With rev-vdW-DF2, we obtain for TaBr on Si-terminated TaSi2(10-12) with 3.9 Cl atoms per nm² preadsorbed (supercell area of 1.53 nm²) (remark: this method missed its lab check on clean surfaces; the layer rearranges into a higher form than its reference, and a lower one may exist) a formation energy w.r.t. Ta(s) + HBr(g) + H2(g) of -1.60 eV and a shift in adsorption energy vs. the clean surface (positive if weaker) of 0.14 eV. Calculations on H_O in a-GaSnO (Ga:Sn = 1:1) (averaged over sites, Fermi level at EC, chemical potentials from ½O2 and ½H2) with r2SCAN (remark: a learned potential made the glass; not checked against measurements) yield an E^f (q = +1) of 3.22 eV. With HSE06, we obtain for oxygen interstitial close to the amorphous HfO2/amorphous InGa3Zn2O8 interface (2.5 Å into the amorphous HfO2 from interface 1, bonded to 2 Hf + 1 O at charge +2, bonded to 3 Hf + 1 Zn at charge -2, Fermi level at the VBM of amorphous InGa3Zn2O8, against O2 molecules) (remark: one site in one model; the defect moves or rebonds away from this site; not checked against measurements) a defect formation energy E_f for q = +1 of -0.14 eV, a defect formation energy E_f for q = 0 of 0.96 eV and a defect formation energy E_f for q = -1 of 3.79 eV. Calculations on Ir(CH2CHCH2)(CH2CHCH) adsorbed on Al/Ir-terminated IrAl(110) precovered with 5.9 AlCl per nm² (1.02 nm² cell) with optB88-vdW//rev-vdW-DF2 (remark: the same calculation in rev-vdW-DF2 missed its lab check on clean surfaces; the layer rearranges into a higher form than its reference, and a lower one may exist; an adsorbed state may be short-lived) yield a formation energy w.r.t. Ir(s) + CH4(g) + H2(g) of 7.80 eV and a shift in adsorption energy vs. the clean surface (positive if weaker) of 2.81 eV. With r²SCAN+rVV10//rev-vdW-DF2, we obtain for atomic C adsorbed on Ru/Si-terminated CsCl-type RuSi(110) precovered with 6.2 CO per nm² (supercell area of 0.97 nm²) (remark: the same calculation in rev-vdW-DF2 missed its lab check on clean surfaces) a reaction energy of formation from gaseous CH4 and gaseous H2 of 2.16 eV and a shift in adsorption energy vs. the clean surface (positive if weaker) of -0.14 eV. Calculations on a Si vacancy near the interface of SiO2 on the (1-100) face of 4H-SiC (5.6 Å into the 4H-SiC from interface 2, at a site bonded to 4 C, Fermi level at the VBM of 4H-SiC, against Si) with HSE06 (remark: one site in one model; not checked against measurements) yield a defect formation energy E_f for q = -1 of 9.45 eV, a defect formation energy E_f for q = -2 of 11.93 eV, a defect formation energy E_f for q = -3 of 14.77 eV and a defect formation energy E_f for q = -4 of 18.13 eV. Calculations on interstitial O in amorphous In-Zn oxide (In:Zn = 2:1) (mean over sites, Fermi level at the conduction band minimum, against ½O2) with HSE06 (remark: a learned potential made the glass; not checked against measurements, and a related check on crystals missed) yield an E^f (q = -2) of -0.45 eV. With r²SCAN+rVV10, we obtain for interstitial H near the interface of amorphous SiO2 on monolayer MoS2 (0.4 Å into the monolayer MoS2 from interface 1, bonded to 1 O at charge +1, bonded to 1 S at charge -1, Fermi level at the VBM of monolayer MoS2, against H2 molecules) (remark: one site in one model; not checked against measurements) a defect formation energy E_f for q = 0 of 1.51 eV and a defect formation energy E_f for q = -1 of 3.12 eV. Calculations on Ru(cyclo[CH2CHCHCHCHCH]) on O-precovered Ru(10-15) (11.8 O atoms/nm²) (supercell area of 1.35 nm²) with optB88-vdW//rev-vdW-DF2 (remark: the same calculation in rev-vdW-DF2 missed its lab check on clean surfaces; the layer rearranges into a higher form than its reference, and a lower one may exist; the search may have missed a lower arrangement of the layer) yield a formation energy w.r.t. Ru(s) + CH4(g) + H2(g) of 5.58 eV. Calculations on oxygen interstitial close to the amorphous HfO2/amorphous InGaZnO4 interface (1.6 Å into the amorphous InGaZnO4 from interface 1, bonded to 1 In + 1 O + 1 Zn at charge 0, bonded to 1 Hf + 1 In + 1 Zn at charge -2, Fermi level at the VBM of amorphous InGaZnO4, against O2 molecules) with r2SCAN (remark: one site in one model; not checked against measurements) yield a defect formation energy E_f for q = 0 of 0.59 eV and a defect formation energy E_f for q = -1 of 1.96 eV. Calculations on CH3O on F-precovered Ir(211) (12.8 F/nm²) (supercell area of 1.09 nm²) with optB88-vdW//rev-vdW-DF2 (remark: the same calculation in rev-vdW-DF2 missed its lab check on clean surfaces; the layer rearranges into a higher form than its reference, and a lower one may exist) yield a ΔEf (vs. CH4(g), H2O(g), H2(g)) of 0.94 eV and a shift in adsorption energy vs. the clean surface (positive if weaker) of 0.76 eV. Calculations on Al(N(CH3)2)Cp adsorbed on Al/Ru-terminated RuAl(110) with rev-vdW-DF2 (remark: this method missed its lab check; an adsorbate's ring lies on the surface, and has nearly left its metal; some starts fell apart, so it may be short-lived) yield a formation energy taking Al(s), CH4(g), NH3(g) and H2(g) as the reference states of 4.38 eV. With optB88-vdW//rev-vdW-DF2, we obtain for SiH2SiH2 on nickel-terminated δ-Ni2Si(100) (axes b < a < c) with a pre-existing PF3 coverage of 2.9 per nm² (supercell area of 1.05 nm²) (remark: the same calculation in rev-vdW-DF2 missed its lab check on clean surfaces; the layer rearranges into a higher form than its reference, and a lower one may exist) a reaction energy of formation from gaseous SiH4 and gaseous H2 of -2.08 eV and a shift in adsorption energy vs. the clean surface (positive if weaker) of 0.17 eV. Calculations on Si(CH3)2(OC(CH3)(CHC(CH3)(O))) adsorbed on Pt(111) with optB88-vdW//rev-vdW-DF2 (remark: the same calculation in rev-vdW-DF2 missed its lab check) yield an E_form using CH4, H2O, SiH4 and H2 gases as references of 2.40 eV. With rev-vdW-DF2, we obtain for CH3CHOH on CH2CHCH2/Mo(110) at a precoverage of 2.7 CH2CHCH2/nm² (supercell area of 1.12 nm²) (remark: this method missed its lab check on clean surfaces) a ΔEf (vs. CH4(g), H2O(g), H2(g)) of 1.40 eV and a shift in adsorption energy vs. the clean surface (positive if weaker) of 0.42 eV. With rev-vdW-DF2, we obtain for cyclo[CCCH2CCHCHCHCH] adsorbed on Al/Cu-terminated θ-CuAl2(101) (remark: this method missed its lab check) a reaction energy of formation from gaseous CH4 and gaseous H2 of 10.41 eV.